{"formula": "ScGaAlInO6", "sg": "R3", "xc": "RPBE", "remark": "doubtful: it includes the strain energy of another functional's geometry", "ΔE_mix vs. R3 ScGaAl2O6 and R3 ScGaIn2O6 [meV atom⁻¹]": 16.10}